Calculated properties

Task: estimate the PBEsol+DMFT result for hexagonal ZrNi3Si2 (P6/mmm).
Answer: largest persistent d-electron local moment in the paramagnet 0.128 μ_B and largest unscreened (instantaneous) d-shell local moment 1.000 μ_B

Task: estimate the LDA+U result for orthorhombic CaFeGaO4 (Cmcm).
Answer: maximum site-projected spin moment 4.069 μ_B

Task: estimate the LDA result for an In_Hg center in monoclinic Cu2HgSiSeTe3 (Cm) (1 out of 4) (remark: doubtful: it includes the strain energy of another functional's geometry).
Answer: substitution energy E_sub 0.15 eV

Task: estimate the PET-MAD-S 1.6 (machine-learned potential) result for NbAlF5 (C2/m).
Answer: average volume per atom 12.9 Å³ per atom